First-principles data

Q: What does LAK on r²SCAN geometries give for an O atom (neighbours Zn at 1.97 Å (which has 4 O), Zn at 1.99 Å (4 O), In at 2.16 Å (6 O), In at 2.24 Å (6 O); H at 2.16 Å; 2.16 Å from the defect) at interstitial H (charge 0; as H on metal; nearest metals Zn at 1.8 Å, Ga at 2.6 Å, Zn at 2.8 Å, In at 2.8 Å and In at 3.1 Å) in amorphous In-Ga-Zn-O (In:Ga:Zn = 4:2:3) (remark: a learned potential made the glass; the structure isn't a minimum in HSE06; this form is never the stable one in HSE06)?
A: The ¹⁷O isotropic hfcc is -77.0 MHz, the oxygen-17 principal hyperfine parameter A of smallest magnitude is -51.0 MHz, the ¹⁷O hyperfine tensor eigenvalue of second-largest magnitude is -51.0 MHz and the largest-magnitude principal value of the ¹⁷O hyperfine tensor is -128 MHz.

Task: estimate the r²SCAN result for an O atom (neighbours In at 2.12 Å (which has 4 O), In at 2.23 Å (4 O), In at 2.25 Å (6 O), In at 2.33 Å (6 O); 2.53 Å from the defect) at an O vacancy (charge +1; the missing O was bonded to 3 In and 1 Zn; nearest metals In at 1.7 Å, Zn at 2.4 Å, In at 2.7 Å, In at 2.9 Å and In at 2.9 Å) in amorphous InZnO_x (In/Zn = 5/1) (remark: not checked against measurements; a learned potential made the glass; it may ionize in a larger cell; this form is never the stable one in HSE06).
Answer: ¹⁷O isotropic hfcc -63.5 MHz, oxygen-17 principal hyperfine parameter A of smallest magnitude -54.9 MHz, ¹⁷O hyperfine tensor eigenvalue of second-largest magnitude -55.3 MHz and largest-magnitude principal value of the ¹⁷O hyperfine tensor -80.3 MHz

Task: estimate the HSE06 on r²SCAN geometries result for an O atom (neighbours Ga at 1.82 Å (which has 3 O), Ga at 1.86 Å (4 O), Zn at 2.00 Å (4 O); 2.88 Å from the defect) at an O vacancy holding one H (charge 0; as H on metal; the missing O was bonded to 1 Ga and 2 Zn; nearest metals Zn at 1.5 Å, Zn at 2.1 Å, Ga at 2.7 Å, Ga at 3.0 Å and Ga at 3.4 Å) in amorphous Ga-Zn oxide (Ga:Zn = 1:1) (remark: not checked against measurements; a learned potential made the glass; this form is never the stable one in HSE06).
Answer: ¹⁷O isotropic hfcc -47.8 MHz, oxygen-17 principal hyperfine parameter A of smallest magnitude -32.0 MHz, ¹⁷O hyperfine tensor eigenvalue of second-largest magnitude -32.1 MHz and largest-magnitude principal value of the ¹⁷O hyperfine tensor -79.2 MHz

Q: What does LAK on r²SCAN geometries give for an O atom (neighbours Ga at 1.83 Å (which has 4 O), Zn at 1.88 Å (4 O), Zn at 1.92 Å (3 O); 2.6 Å from the defect) at interstitial H (charge 0; as H on metal; nearest metals Zn at 1.7 Å, Zn at 1.8 Å, Ga at 3.1 Å, Zn at 3.4 Å and Ga at 3.6 Å) in low-density a-InGaZnO4 model with ρ = 5.53 g·cm⁻³ (remark: a learned potential made the glass; the structure isn't a minimum in HSE06; this form is never the stable one in HSE06)?
A: The ¹⁷O isotropic hfcc is -27.9 MHz, the oxygen-17 principal hyperfine parameter A of smallest magnitude is -13.6 MHz, the ¹⁷O hyperfine tensor eigenvalue of second-largest magnitude is -13.8 MHz and the largest-magnitude principal value of the ¹⁷O hyperfine tensor is -56.3 MHz.

Task: estimate the LAK on r²SCAN geometries result for an O atom (neighbours In at 2.10 Å (which has 6 O), Zn at 2.11 Å (5 O), In at 2.12 Å (6 O), In at 2.23 Å (4 O); 2.9 Å from the defect) at an O vacancy (charge +1; the missing O was bonded to 2 In and 1 Zn; nearest metals Zn at 2.0 Å, In at 2.0 Å, In at 2.0 Å, In at 3.6 Å and Zn at 3.6 Å) in amorphous InZnO_x (In/Zn = 2/1) (remark: not checked against measurements; a learned potential made the glass; the structure isn't a minimum in HSE06; it may ionize in a larger cell; this form is never the stable one in HSE06).
Answer: ¹⁷O isotropic hfcc -76.0 MHz, oxygen-17 principal hyperfine parameter A of smallest magnitude -63.0 MHz, ¹⁷O hyperfine tensor eigenvalue of second-largest magnitude -63.0 MHz and largest-magnitude principal value of the ¹⁷O hyperfine tensor -101 MHz

Q: What does LAK on r²SCAN geometries give for an O atom (neighbours Ga at 1.78 Å (which has 3 O), Ga at 1.90 Å (5 O), In at 2.35 Å (5 O); 3.76 Å from the defect) at an O vacancy holding one H (charge 0; as H on metal; the missing O was bonded to 1 In, 1 Ga and 1 Zn; nearest metals Zn at 1.9 Å, In at 2.2 Å, Ga at 2.9 Å, Zn at 3.3 Å and Zn at 3.7 Å) in amorphous In-Ga-Zn-O (In:Ga:Zn = 1:3:2) (remark: not checked against measurements; a learned potential made the glass; this form is never the stable one in HSE06)?
A: The ¹⁷O isotropic hfcc is -19.7 MHz, the oxygen-17 principal hyperfine parameter A of smallest magnitude is -9.2 MHz, the ¹⁷O hyperfine tensor eigenvalue of second-largest magnitude is -9.4 MHz and the largest-magnitude principal value of the ¹⁷O hyperfine tensor is -40.6 MHz.

Q: What does LAK on r²SCAN geometries give for an O atom (neighbours Zn at 1.93 Å (which has 3 O), Zn at 1.94 Å (4 O), Zn at 2.04 Å (4 O), Zn at 2.10 Å (4 O); 2.91 Å from the defect) at an O vacancy (charge +1; the missing O was bonded to 4 Zn; nearest metals Zn at 1.5 Å, Zn at 2.0 Å, Zn at 2.0 Å, Zn at 2.9 Å and Zn at 3.5 Å) in amorphous GaZnO_x (Ga/Zn = 1/5) (remark: not checked against measurements; a learned potential made the glass; this form is never the stable one in HSE06)?
A: The ¹⁷O isotropic hfcc is -35.0 MHz, the oxygen-17 principal hyperfine parameter A of smallest magnitude is -25.3 MHz, the ¹⁷O hyperfine tensor eigenvalue of second-largest magnitude is -25.5 MHz and the largest-magnitude principal value of the ¹⁷O hyperfine tensor is -54.3 MHz.

Q: What does r²SCAN give for an O atom (neighbours Ga at 1.85 Å (which has 4 O), Ga at 1.85 Å (4 O), Ga at 1.95 Å (4 O); 2.75 Å from the defect) at an O vacancy (charge +1; the missing O was bonded to 3 Ga; nearest metals Ga at 1.8 Å, Ga at 1.9 Å, Ga at 2.7 Å, Ga at 3.4 Å and Zn at 3.4 Å) in amorphous GaZnO_x (Ga/Zn = 2/1) (remark: not checked against measurements; a learned potential made the glass; this form is never the stable one in HSE06)?
A: The ¹⁷O isotropic hfcc is -75.1 MHz, the oxygen-17 principal hyperfine parameter A of smallest magnitude is -66.9 MHz, the ¹⁷O hyperfine tensor eigenvalue of second-largest magnitude is -67.2 MHz and the largest-magnitude principal value of the ¹⁷O hyperfine tensor is -91.1 MHz.

Q: What does r²SCAN give for an O atom (neighbours Zn at 2.02 Å (which has 5 O), Zn at 2.06 Å (5 O), In at 2.11 Å (4 O), In at 2.16 Å (6 O); 2.62 Å from the defect) at interstitial H (charge 0; as H on metal; nearest metals Zn at 1.9 Å, In at 2.0 Å, Ga at 2.6 Å, In at 2.9 Å and Zn at 3.0 Å) in amorphous In-Ga-Zn oxide (In:Ga:Zn = 3:1:2) (remark: a learned potential made the glass; the structure isn't a minimum in HSE06; this form is never the stable one in HSE06)?
A: The ¹⁷O isotropic hfcc is -17.3 MHz, the oxygen-17 principal hyperfine parameter A of smallest magnitude is 3.6 MHz, the ¹⁷O hyperfine tensor eigenvalue of second-largest magnitude is 4.2 MHz and the largest-magnitude principal value of the ¹⁷O hyperfine tensor is -59.8 MHz.

Task: estimate the HSE06 on r²SCAN geometries result for an O atom (neighbours Zn at 1.93 Å (which has 4 O), Zn at 2.03 Å (4 O), In at 2.17 Å (5 O), In at 2.29 Å (4 O); 2.9 Å from the defect) at an O vacancy (charge +1; the missing O was bonded to 1 In and 2 Zn; nearest metals In at 2.0 Å, Zn at 2.5 Å, Zn at 2.9 Å, Zn at 2.9 Å and Zn at 3.0 Å) in amorphous In-Ga-Zn-O (In:Ga:Zn = 1:3:6) (remark: not checked against measurements; a learned potential made the glass; it may ionize in a larger cell; this form is never the stable one in HSE06).
Answer: ¹⁷O isotropic hfcc -86.2 MHz, oxygen-17 principal hyperfine parameter A of smallest magnitude -79.2 MHz, ¹⁷O hyperfine tensor eigenvalue of second-largest magnitude -79.5 MHz and largest-magnitude principal value of the ¹⁷O hyperfine tensor -99.7 MHz

Q: What does HSE06 on r²SCAN geometries give for an O atom (neighbours Ga at 1.83 Å (which has 3 O), Ga at 1.89 Å (3 O), Ga at 2.01 Å (6 O); 2.16 Å from the defect) at an O vacancy holding one H (charge 0; as H on metal; the missing O was bonded to 3 Ga; nearest metals Ga at 1.4 Å, Ga at 1.8 Å, Ga at 2.6 Å, Ga at 3.4 Å and Ga at 3.5 Å) in non-crystalline Ga2O3 (remark: not checked against measurements; a learned potential made the glass; this form is never the stable one in HSE06)?
A: The ¹⁷O isotropic hfcc is -42.2 MHz, the oxygen-17 principal hyperfine parameter A of smallest magnitude is -28.7 MHz, the ¹⁷O hyperfine tensor eigenvalue of second-largest magnitude is -29.1 MHz and the largest-magnitude principal value of the ¹⁷O hyperfine tensor is -68.8 MHz.

Task: estimate the HSE06 on r²SCAN geometries result for an O atom (neighbours In at 2.14 Å (which has 6 O), Zn at 2.15 Å (5 O), In at 2.17 Å (6 O), In at 2.18 Å (4 O); 2.97 Å from the defect) at an O vacancy holding one H (charge 0; as H on metal; the missing O was bonded to 4 In; nearest metals In at 1.9 Å, In at 2.3 Å, Zn at 2.6 Å, In at 2.8 Å and In at 2.9 Å) in amorphous In-Ga-Zn-O (In:Ga:Zn = 10:1:1) (remark: not checked against measurements; a learned potential made the glass; it may ionize in a larger cell; this form is never the stable one in HSE06).
Answer: ¹⁷O isotropic hfcc -45.1 MHz, oxygen-17 principal hyperfine parameter A of smallest magnitude -33.3 MHz, ¹⁷O hyperfine tensor eigenvalue of second-largest magnitude -33.5 MHz and largest-magnitude principal value of the ¹⁷O hyperfine tensor -68.6 MHz

Task: estimate the r²SCAN result for an O atom (neighbours Ga at 1.83 Å (which has 4 O), Ga at 1.90 Å (4 O), Zn at 1.92 Å (3 O); 2.69 Å from the defect) at an O vacancy holding two H (charge +1; as two H on metals; the missing O was bonded to 1 Ga and 2 Zn; nearest metals Ga at 1.9 Å, Zn at 2.0 Å, Zn at 2.2 Å, Zn at 3.2 Å and Ga at 3.3 Å) in amorphous In-Ga-Zn-O (In:Ga:Zn = 1:1:2) (remark: a learned potential made the glass; the structure isn't a minimum in HSE06; this form is never the stable one in HSE06).
Answer: ¹⁷O isotropic hfcc -9.1 MHz, oxygen-17 principal hyperfine parameter A of smallest magnitude 2.9 MHz, ¹⁷O hyperfine tensor eigenvalue of second-largest magnitude 3.0 MHz and largest-magnitude principal value of the ¹⁷O hyperfine tensor -33.1 MHz

Q: What does LAK on r²SCAN geometries give for an O atom (neighbours Ga at 1.88 Å (which has 4 O), In at 2.03 Å (4 O), In at 2.19 Å (5 O); 2.25 Å from the defect) at an O vacancy (charge +1; the missing O was bonded to 3 In and 1 Ga; nearest metals In at 1.9 Å, In at 2.1 Å, Ga at 2.4 Å, In at 2.6 Å and In at 3.8 Å) in amorphous In-Ga oxide (In:Ga = 1:1) (remark: not checked against measurements; a learned potential made the glass; this form is never the stable one in HSE06)?
A: The ¹⁷O isotropic hfcc is -54.2 MHz, the oxygen-17 principal hyperfine parameter A of smallest magnitude is -45.1 MHz, the ¹⁷O hyperfine tensor eigenvalue of second-largest magnitude is -45.2 MHz and the largest-magnitude principal value of the ¹⁷O hyperfine tensor is -72.4 MHz.

Q: What does r²SCAN give for an O atom (neighbours Ga at 1.91 Å (which has 4 O), Zn at 1.99 Å (5 O), Ga at 2.02 Å (5 O), Zn at 2.14 Å (4 O); 2.33 Å from the defect) at an O vacancy holding two H (charge +1; as two H on metals; the missing O was bonded to 3 Ga and 1 Zn; nearest metals Ga at 1.8 Å, Ga at 2.0 Å, Ga at 2.4 Å, Zn at 2.5 Å and Ga at 3.5 Å) in amorphous In-Ga-Zn-O (In:Ga:Zn = 1:4:1) (remark: a learned potential made the glass; the structure isn't a minimum in HSE06; this form is never the stable one in HSE06)?
A: The ¹⁷O isotropic hfcc is -53.6 MHz, the oxygen-17 principal hyperfine parameter A of smallest magnitude is -33.4 MHz, the ¹⁷O hyperfine tensor eigenvalue of second-largest magnitude is -33.6 MHz and the largest-magnitude principal value of the ¹⁷O hyperfine tensor is -93.9 MHz.

Task: estimate the LAK on r²SCAN geometries result for an O atom (neighbours Ga at 1.88 Å (which has 4 O), Ga at 2.09 Å (3 O), Zn at 2.12 Å (5 O), In at 2.16 Å (4 O); 2.49 Å from the defect) at an O vacancy (charge +1; the missing O was bonded to 1 In and 2 Ga; nearest metals Ga at 1.7 Å, In at 2.1 Å, Ga at 2.3 Å, Ga at 3.2 Å and Ga at 3.7 Å) in amorphous In-Ga-Zn-O (In:Ga:Zn = 2:3:1) (remark: not checked against measurements; a learned potential made the glass; this form is never the stable one in HSE06).
Answer: ¹⁷O isotropic hfcc -63.1 MHz, oxygen-17 principal hyperfine parameter A of smallest magnitude -54.9 MHz, ¹⁷O hyperfine tensor eigenvalue of second-largest magnitude -55.2 MHz and largest-magnitude principal value of the ¹⁷O hyperfine tensor -79.1 MHz

Q: What does HSE06 on r²SCAN geometries give for an O atom (neighbours Zn at 1.93 Å (which has 4 O), Zn at 1.93 Å (3 O), Zn at 1.95 Å (4 O), Zn at 2.06 Å (4 O); 3.12 Å from the defect) at an O vacancy (charge +1; the missing O was bonded to 1 In and 2 Zn; nearest metals Zn at 1.9 Å, Zn at 1.9 Å, In at 2.1 Å, Zn at 3.3 Å and Zn at 3.4 Å) in amorphous InZnO_x (In/Zn = 1/2) (remark: not checked against measurements; a learned potential made the glass; this form is never the stable one in HSE06)?
A: The ¹⁷O isotropic hfcc is -29.6 MHz, the oxygen-17 principal hyperfine parameter A of smallest magnitude is -20.3 MHz, the ¹⁷O hyperfine tensor eigenvalue of second-largest magnitude is -20.5 MHz and the largest-magnitude principal value of the ¹⁷O hyperfine tensor is -48.0 MHz.

Q: What does LAK on r²SCAN geometries give for an O atom (neighbours Ga at 1.84 Å (which has 3 O), Ga at 1.87 Å (4 O), Zn at 2.20 Å (5 O), Zn at 2.23 Å (5 O); 2.95 Å from the defect) at an O vacancy (charge +1; the missing O was bonded to 3 Ga; nearest metals Ga at 1.7 Å, Ga at 1.9 Å, Ga at 2.1 Å, Ga at 2.8 Å and Zn at 3.1 Å) in amorphous GaZnO_x (Ga/Zn = 5/1) (remark: not checked against measurements; a learned potential made the glass; this form is never the stable one in HSE06)?
A: The ¹⁷O isotropic hfcc is -38.7 MHz, the oxygen-17 principal hyperfine parameter A of smallest magnitude is -27.3 MHz, the ¹⁷O hyperfine tensor eigenvalue of second-largest magnitude is -27.6 MHz and the largest-magnitude principal value of the ¹⁷O hyperfine tensor is -61.3 MHz.

Q: What does HSE06 on r²SCAN geometries give for an O atom (neighbours Zn at 1.89 Å (which has 3 O), Zn at 1.91 Å (4 O), Zn at 2.06 Å (4 O), Zn at 2.21 Å (5 O); 5.06 Å from the defect) at an O vacancy (charge +1; the missing O was bonded to 3 In and 1 Zn; nearest metals In at 2.3 Å, In at 2.4 Å, Zn at 2.5 Å, In at 2.8 Å and Ga at 3.0 Å) in amorphous In-Ga-Zn-O (In:Ga:Zn = 2:1:3) (remark: not checked against measurements; a learned potential made the glass; this form is never the stable one in HSE06)?
A: The ¹⁷O isotropic hfcc is -21.5 MHz, the oxygen-17 principal hyperfine parameter A of smallest magnitude is -10.2 MHz, the ¹⁷O hyperfine tensor eigenvalue of second-largest magnitude is -10.4 MHz and the largest-magnitude principal value of the ¹⁷O hyperfine tensor is -43.8 MHz.

Q: What does LAK on r²SCAN geometries give for an O atom (neighbours Zn at 1.97 Å (which has 4 O), Zn at 1.99 Å (4 O), Zn at 2.00 Å (4 O), Zn at 2.06 Å (4 O); 2.39 Å from the defect) at interstitial H (charge 0; as H on metal; nearest metals Zn at 1.7 Å, Zn at 2.0 Å, Zn at 2.0 Å, Zn at 2.7 Å and Zn at 3.1 Å) in amorphous InZnO_x (In/Zn = 1/3) (remark: a learned potential made the glass; the structure isn't a minimum in HSE06; this form is never the stable one in HSE06)?
A: The ¹⁷O isotropic hfcc is -42.3 MHz, the oxygen-17 principal hyperfine parameter A of smallest magnitude is -28.3 MHz, the ¹⁷O hyperfine tensor eigenvalue of second-largest magnitude is -28.7 MHz and the largest-magnitude principal value of the ¹⁷O hyperfine tensor is -69.8 MHz.

Task: estimate the LAK on r²SCAN geometries result for an O atom (neighbours Ga at 1.86 Å (which has 3 O), Ga at 1.96 Å (4 O), In at 2.17 Å (6 O), Zn at 2.34 Å (5 O); 3.02 Å from the defect) at an O vacancy (charge +1; the missing O was bonded to 1 In, 2 Ga and 1 Zn; nearest metals Ga at 1.8 Å, Zn at 2.3 Å, Ga at 2.4 Å, In at 2.5 Å and Ga at 3.6 Å) in amorphous In-Ga-Zn-O (In:Ga:Zn = 1:2:1) (remark: not checked against measurements; a learned potential made the glass; this form is never the stable one in HSE06).
Answer: ¹⁷O isotropic hfcc -42.9 MHz, oxygen-17 principal hyperfine parameter A of smallest magnitude -31.7 MHz, ¹⁷O hyperfine tensor eigenvalue of second-largest magnitude -32.3 MHz and largest-magnitude principal value of the ¹⁷O hyperfine tensor -64.8 MHz

Q: What does LAK on r²SCAN geometries give for an O atom (neighbours Ga at 1.87 Å (which has 5 O), Zn at 1.92 Å (4 O), Zn at 1.98 Å (5 O); 3.32 Å from the defect) at an O vacancy (charge +1; the missing O was bonded to 1 In and 3 Zn; nearest metals In at 2.2 Å, Zn at 2.2 Å, Zn at 2.3 Å, Zn at 2.5 Å and Zn at 3.7 Å) in amorphous In-Ga-Zn-O (In:Ga:Zn = 2:1:2) (remark: not checked against measurements; a learned potential made the glass; it may ionize in a larger cell; this form is never the stable one in HSE06)?
A: The ¹⁷O isotropic hfcc is -47.5 MHz, the oxygen-17 principal hyperfine parameter A of smallest magnitude is -41.6 MHz, the ¹⁷O hyperfine tensor eigenvalue of second-largest magnitude is -41.8 MHz and the largest-magnitude principal value of the ¹⁷O hyperfine tensor is -59.0 MHz.